crystal, space group, method, result
monoclinic Li₃YPu₂Te₆, "C2/m, #12", r2SCAN+rVV10, ΔE_hull 5 meV/atom; cohesion energy 4.03 eV atom⁻¹; density ρ 6.44 g/cm3; SOC-corrected formation energy -1.369 eV atom⁻¹
monoclinic AgSbSe₂, "C2/c, #15", r2SCAN+rVV10, elastic constant C11 69.6 GPa; elastic constant C12 31.1 GPa; elastic constant C13 32.3 GPa; elastic constant C22 39.8 GPa; elastic constant C23 11.5 GPa; elastic constant C33 73.7 GPa